DFT results

r²SCAN predicts that NaPr2(SO4)2F3 in C2/c has a VB1–VB2 splitting of 0.00 eV.